First-principles data

At the DFT-r2SCAN level, the (0001) surface of Pt2InSn2 (P63/mmc) shows an adsorption energy of C by r2SCAN of 4.81 eV, an adsorption energy of CH3 by r2SCAN of 0.83 eV and an adsorption energy of C less that of CH3 by r2SCAN of 3.98 eV.
According to r²SCAN+rVV10, the (1 0 -1) surface of potassium beryllium oxide (K2BeO2) (P21/c) has an ionization energy of 3.19 eV.
At the r²SCAN level, 10^18.95 cm⁻³ Be-doped GaP from growth at 1000 °C and anion share 0.45 shows a log10 of the holes per cm³ of 18.95, an acceptor level of 0.0392 eV, a log10 of the compensating charge per cm³ of 12.52 and a supersaturation of -0.700 eV.
At the r²SCAN+rVV10 level, ThAsS (P4/nmm) shows a formation energy of -1.79 eV per atom.
According to HSE06, with the vacuum from r²SCAN+rVV10, the (1 1 0) surface of In2TeO6 (P42/mnm) has an ionisation energy by HSE06 of 9.13 eV and an electron affinity by HSE06 at the most stable face of 6.38 eV.
According to DFT-r2SCAN, Mg3ZnO4 (I4/mmm) has a density of 4.46 g/cm³, an energy above competing phases of 22 meV/atom and a cohesive energy of 4.86 eV/atom.
According to PBEsol, Ge: germanium with 1 B and 1 N added, and 3 Ge removed, in charge state −1, structure 26c1e8 has an energy from the start of -0.14 eV.
At the DFT-r2SCAN level, ordered K0.8Li1.2O (I4/mmm) shows a density of 2.56 g/cm³, an energy above competing phases of 31 meV/atom and a cohesive energy of 3.43 eV/atom.
According to r²SCAN+rVV10, calcium beryllium nitride (CaBe2N2) (I4/mcm) has a magnetic moment of 0.00 μB per atom.
At the DFT-HSE06 level, BeTe (F-43m) shows a calculated band gap of 2.66 eV. As measured, it has a band gap of 2.8 eV (indirect).
According to DFT-PBE, the (0 0 1) surface of B19 VPt has a surface energy of 1.98 J/m².
At the PET-MAD, on structures that it relaxed and DFT didn't level, the (1 0 1) surface of zirconium molybdenum ruthenium phosphide (ZrMoRu2P2) (P21/m) (remark: on (101), nearest to Ru and Zr) shows a barrier to splitting gaseous N2 by a learned potential, which relaxed the structures of 0.56 eV, a barrier to splitting adsorbed N2 by a learned potential, which relaxed the structures of 1.84 eV, a transition-state energy for splitting N2 by a learned potential, which relaxed the structures of 0.56 eV and an energy of N2's fragments side by side by a learned potential, which relaxed the structures of -0.83 eV.
According to DFT-r2SCAN, the (4 0 -1) surface of barium rhodium boride (Ba2Rh5B4) (C2/m) has a surface energy of 1.00 J/m².
At the r²SCAN+rVV10 level, the (0001) surface of cesium copper silicide (CsCu2Si) (P63/mmc) shows a surface energy of 0.44 J/m².
At the DFT-r2SCAN level, the point defect H_i in YPt5Al2 intermetallic (I4/mmm) shows a binding energy of one added H atom of -0.54 eV, a volume that one added H atom takes up of 4.6 Å³ and a change of the cell's net moment with one H atom added of 0.00 μB.
At the DFT-r2SCAN level, the neutral point defect v_Al in lithium aluminum oxide (LiAlO2) (P-3m1) shows a change of the net moment by a vacancy of 3 μB.
At the DFT-PBE level, strontium tantalum nitride (SrTaN2) (R-3m) shows a calculated band gap of 0.00 eV.
According to PET-MAD, the (10-10) surface of Na2CuAg3 intermetallic (P63/mmc) has a transition-state energy for splitting NH3 by a learned potential, which relaxed the structures of 0.87 eV, an adsorption energy of whole NH3 by a learned potential, which relaxed the structures of -0.57 eV and an energy of NH3's fragments side by side by a learned potential, which relaxed the structures of -0.12 eV.
According to r²SCAN+rVV10, sodium yttrium bromide (Na3YBr6) (P-31c) has a formation energy of -1.92 eV per atom.
According to band alignment (HSE06, as a correction to r²SCAN+rVV10), the (0001) surface of PbGeO3 (R-3) (against: CdTe) has a barrier for electrons from CdTe by HSE06 at the most stable face of 2.84 eV, a barrier for holes from CdTe by HSE06 at the most stable face of -0.45 eV and a limiting barrier from CdTe by HSE06 of -0.45 eV.
At the rev-vdW-DF2 level, CaTiBr6 (P312) shows a density of 3.79 g/cm³ and an energy above competing phases of 29 meV/atom.
At the DFT-r2SCAN level, the (1 0 1) surface of yttrium palladium silicide (YPd2Si) (Pnma) shows a surface energy of 1.43 J/m².
According to ΔSCF r²SCAN with transition dipole from the orbitals, OV⁰ in strained 3C-SiC with ε = (+0.8%, +0.8%, 0%) has a radiative lifetime of 31.0 ns.
According to DFT-PBE, ZrCd3 (Pm-3m) has a density of 8.23 g/cm³, an energy above competing phases of -45 meV/atom, a cohesive energy of 2.22 eV/atom and a states at Fermi level of 0.83 per eV per atom.